Calculated properties

formula	space group	system	method	cubic anharmonic force as a percentage of the harmonic force at classical thermal displacements	Γ_4ph as a percentage of Γ_total for heat-carrying phonons	wave-like tunneling share of κ_L in percent
monoclinic BaMnSe₂	No. 14	absolute temperature 300 K	r2SCAN+rVV10	22	9	9
cubic Ti₂C	-	absolute temperature 600 K	r2SCAN meta-GGA	17	5	2
Ge3SiO8	P3221	at 300 K	r2SCAN meta-GGA	14	24	10
orthorhombic La₄N₂S₃	No. 58	absolute temperature 300 K	r2SCAN meta-GGA	14	6	6
triclinic MgGa₂TeSe₃	No. 1	absolute temperature 600 K	r2SCAN+rVV10	26	14	3
perovskite SmCrO₃	-	absolute temperature 300 K	r2SCAN+U	14	4	4
CaZn2N2	P-3m1	at 300 K	r2SCAN meta-GGA	19	7	3
pyrochlore Tb₂Sn₂O₇	-	absolute temperature 300 K	r2SCAN meta-GGA	14	13	13
monoclinic AuF	No. 11	absolute temperature 600 K	r2SCAN+rVV10	26	27	4
orthorhombic Hf₃AlN	No. 63	absolute temperature 300 K	r2SCAN meta-GGA	13	10	0.00
monoclinic AlSiO₃(OH)	No. 14	absolute temperature 600 K	r2SCAN meta-GGA	15	15	20
huntite-type NdAl₃(BO₃)₄	-	absolute temperature 600 K	r2SCAN meta-GGA	16	14	20
tetragonal MgIrTaO₆	No. 102	absolute temperature 300 K	r2SCAN meta-GGA	15	5	4
tetragonal Hf₃Ge₂	No. 127	absolute temperature 300 K	r2SCAN meta-GGA	12	3	1
GdCuO2	P63/mmc	at 600 K	r2SCAN meta-GGA	28	24	3
monoclinic AgGeTeO₆	No. 15	absolute temperature 600 K	r2SCAN meta-GGA	18	13	8